BaBePH (P3m1, #156) by DFT-r2SCAN -> energy of formation -0.81 eV/atom